ωB97X-D3(BJ) run on transition state of the gas-phase ligand exchange WH2Cp2 + SiH2I2 → WHCp2I + SiH3I, singlet PES finished: imaginary frequency magnitude = 242 cm^-1, length of the additional W-Si bond between the two reactants = 3.54 angstrom, order of the additional tungsten-silicon bond between the two reacting species from Mayer analysis = 0.15, Hirshfeld group charge Q of the atoms originating from the first reactant = 0.51 e